DFT-PBEsol run on dhcp Cu(0001) surface, thickness t = 6.2 Å finished: surface energy σ = 1.62 J m⁻²; vs lab value: Cu (Fm-3m): mean surface energy 1.65 J/m²
DFT-PBE run on Pd (Fm-3m), (001) surface, 5.9 Å film (remark: doubtful: it includes the strain energy of another functional's geometry) finished: surface energy σ = 1.66 J m⁻²; vs lab value: Pd (fcc, Fm-3m): mean surface energy 2.1 J/m²
DFT-r2SCAN run on InGa2As3(1 0 0) surface (I-4m2, #119), thickness t = 10.4 Å finished: surface energy σ = 0.65 J m⁻²
MACE-MPA-0 (machine-learned potential) run on gray antimony (Sb), (11-20) surface, thickness t = 8.8 Å finished: surface energy σ = 0.33 J m⁻²